r2SCAN+rVV10 predicts that orthorhombic Y4BiP2 in Cmcm, #63 has an average volume of yttrium atoms by Bader partitioning of 18.5 Å3, an average volume of bismuth atoms by Bader partitioning of 45.5 Å3 and an average volume of phosphorus atoms by Bader partitioning of 32.1 Å3.